Computed values

Calculations on the reaction Ir(EtCp)(chd)* + H* → Ir(chd)* + EtCpH* on Ir(211) (EtCpH: 1-ethylcyclopentadiene, chd: 1,3-cyclohexadiene) with harmonic transition-state theory on rev-vdW-DF2 (remark: this method missed its lab check on barriers; close to its periodic image, so may depend on the cell's size; a lower path, on which other bonds change too, may exist; a much lower path may exist; only an estimate, as no saddle converged) yield a log10 of the reverse rate constant in s⁻¹ at 300 °C, per site at unit coverages of -14.2.
Calculations on CH<sub>3</sub>CH<sub>2</sub>I* → C<sub>2</sub>H<sub>5</sub>* + I* over Ru(0001) with a C<sub>2</sub>H<sub>5</sub> precoverage of 4.9 per nm² (1.02 nm² cell) with harmonic transition-state theory on RPBE//rev-vdW-DF2 (remark: the layer has a lower arrangement that the search missed; the program warned about an electronic state; the search may have missed a lower arrangement of the layer) yield a log10 of the reverse rate constant in s⁻¹ at 300 °C, per site at unit coverages of -0.4.
With harmonic transition-state theory on optB88-vdW//rev-vdW-DF2, we obtain for the elementary step *RhCl(PF₃)₂ + *BH₂ → *Rh(PF₃)₂ + *BH₂Cl on the Rh(211) surface (remark: the same calculation in rev-vdW-DF2 missed its lab check on barriers; the barrier may be far too high, as the path may not begin at the reactant's lowest pose; the path may not begin at the reactant's pose; no saddle, as the path falls straight to the products) a log10 of the reverse rate constant in s⁻¹ at 300 °C, per site at unit coverages of 7.0.